Simulation summary

[DFT-LDA] Al2SrH2 (space group P-3m1), cell parameters taken from SrGa2H2: density of states N(E) averaged over approximately EF ± 0.2 eV = 0.073 states/eV per atom
[GGA-PBEsol] MgCa3PAsI2 (space group Pm): mean Ca–neighbor distance (3 nearest neighbors) = 2.865 Å, mean Mg–neighbor distance (3 nearest neighbors) = 2.587 Å